Calculated properties

When Mg2Ir2Ge in #127 is calculated with r2SCAN, the mean Bader basin volume (Mg) is 5.9 Å³, the mean Bader basin volume (Ir) is 27.5 Å³ and the mean Bader basin volume (Ge) is 17.2 Å³. We ran r2SCAN on Sc3GaN in #221 and found that its mean Bader basin volume (Sc) is 11.7 Å³, its mean Bader basin volume (Ga) is 34.1 Å³ and its mean Bader basin volume (N) is 14.2 Å³. When LaNi4ZnGa2 in R-3m is calculated with r2SCAN, the mean Bader basin volume (La) is 22.5 Å³, the mean Bader basin volume (Ni) is 14.4 Å³, the mean Bader basin volume (Zn) is 10.8 Å³ and the mean Bader basin volume (Ga) is 14.2 Å³. When FeCrTe4 in #10 is calculated with r²SCAN+rVV10, the mean Bader basin volume (Fe) is 12.4 Å³, the mean Bader basin volume (Cr) is 12.0 Å³ and the mean Bader basin volume (Te) is 32.2 Å³. When Na3MnSn3Se8 in R-3m is calculated with r²SCAN+rVV10, the mean Bader basin volume (Na) is 9.7 Å³, the mean Bader basin volume (Mn) is 12.1 Å³, the mean Bader basin volume (Sn) is 17.7 Å³ and the mean Bader basin volume (Se) is 34.6 Å³. We ran r2SCAN on Zr4Rh7Ge6 in #229 and found that its mean Bader basin volume (Zr) is 13.3 Å³, its mean Bader basin volume (Rh) is 17.5 Å³ and its mean Bader basin volume (Ge) is 15.9 Å³. When CaRuSn4 in I4/mcm is calculated with r2SCAN, the mean Bader basin volume (Ca) is 14.5 Å³, the mean Bader basin volume (Ru) is 20.8 Å³ and the mean Bader basin volume (Sn) is 27.8 Å³. When DyPaPo4 in #44 is calculated with r²SCAN+rVV10, the mean Bader basin volume (Dy) is 18.5 Å³, the mean Bader basin volume (Pa) is 23.9 Å³ and the mean Bader basin volume (Po) is 38.6 Å³. We ran r2SCAN on SrPt6B2 in P6/mmm and found that its mean Bader basin volume (Sr) is 16.6 Å³, its mean Bader basin volume (Pt) is 20.5 Å³ and its mean Bader basin volume (B) is 5.9 Å³. We ran r2SCAN on La4Au in #139 and found that its mean Bader basin volume (La) is 34.1 Å³ and its mean Bader basin volume (Au) is 33.3 Å³. When LuYO3 in #62 is calculated with r2SCAN, the mean Bader basin volume (Lu) is 11.5 Å³, the mean Bader basin volume (Y) is 13.0 Å³ and the mean Bader basin volume (O) is 14.3 Å³. We ran r2SCAN on Ca2NbPt3Si4 in #115 and found that its mean Bader basin volume (Ca) is 13.0 Å³, its mean Bader basin volume (Nb) is 15.9 Å³, its mean Bader basin volume (Pt) is 26.1 Å³ and its mean Bader basin volume (Si) is 14.9 Å³. We ran r²SCAN+rVV10 on C12H22F3OP in #9 and found that its mean Bader basin volume (C) is 9.2 Å³, its mean Bader basin volume (H) is 6.5 Å³, its mean Bader basin volume (P) is 6.8 Å³, its mean Bader basin volume (O) is 17.4 Å³ and its mean Bader basin volume (F) is 15.4 Å³. We ran r2SCAN on Ti2NbGe6 in #21 and found that its mean Bader basin volume (Ti) is 10.6 Å³, its mean Bader basin volume (Nb) is 14.8 Å³ and its mean Bader basin volume (Ge) is 17.8 Å³. We ran r²SCAN+rVV10 on C16H18O4 in #14 and found that its mean Bader basin volume (C) is 9.9 Å³, its mean Bader basin volume (H) is 6.1 Å³ and its mean Bader basin volume (O) is 14.6 Å³. We ran r2SCAN on MgTiRh in P4/nmm and found that its mean Bader basin volume (Mg) is 7.4 Å³, its mean Bader basin volume (Ti) is 11.7 Å³ and its mean Bader basin volume (Rh) is 29.6 Å³. We ran r2SCAN on WMn3B4 in Pm and found that its mean Bader basin volume (W) is 12.7 Å³, its mean Bader basin volume (Mn) is 9.1 Å³ and its mean Bader basin volume (B) is 8.1 Å³. We ran r2SCAN on ScVRu in Cmcm and found that its mean Bader basin volume (Sc) is 10.3 Å³, its mean Bader basin volume (V) is 13.9 Å³ and its mean Bader basin volume (Ru) is 23.2 Å³. We ran r2SCAN on Sc4GeAs3 in #221 and found that its mean Bader basin volume (Sc) is 11.3 Å³, its mean Bader basin volume (Ge) is 29.9 Å³ and its mean Bader basin volume (As) is 30.1 Å³. We ran r²SCAN+rVV10 on K2LiTlSb2 in #72 and found that its mean Bader basin volume (K) is 24.0 Å³, its mean Bader basin volume (Li) is 4.3 Å³, its mean Bader basin volume (Tl) is 28.9 Å³ and its mean Bader basin volume (Sb) is 55.4 Å³. We ran r2SCAN on Ba2Mg2Al15 in #166 and found that its mean Bader basin volume (Ba) is 25.8 Å³, its mean Bader basin volume (Mg) is 6.5 Å³ and its mean Bader basin volume (Al) is 21.1 Å³. We ran r²SCAN+rVV10 on C20H14OS in P21/m and found that its mean Bader basin volume (C) is 10.4 Å³, its mean Bader basin volume (H) is 6.7 Å³, its mean Bader basin volume (O) is 19.4 Å³ and its mean Bader basin volume (S) is 22.4 Å³. We ran r²SCAN+rVV10 on In2AlAs3 in #119 and found that its mean Bader basin volume (In) is 22.8 Å³, its mean Bader basin volume (Al) is 7.9 Å³ and its mean Bader basin volume (As) is 34.5 Å³. We ran r2SCAN on RhIr in R-3m and found that its mean Bader basin volume (Rh) is 13.2 Å³ and its mean Bader basin volume (Ir) is 14.7 Å³.